Calculated properties

Compound  System  Functional  Remark  Single-atom spring constant k_max along the stiffest direction with all other atoms clamped [eV/Å²]  Intermediate principal value of the onsite force-constant tensor Φii (all other atoms clamped) [eV/Å²]  Self-force constant along the softest principal axis with the rest of the lattice frozen [eV/Å²]
silicon (Si)  F(i)-Au(Si) associate, charge +1, Cs but nearly C3v symmetry, atom: the defect's F, with 1 Si as neighbours  r2SCAN  further local modes may be missing  30.6  0.81  0.69